Calculated properties

According to DFT (PBEsol), GaScY (P4/nmm) has a lowest optical phonon frequency at Γ (imaginary shown as negative) of 42.19 cm⁻¹.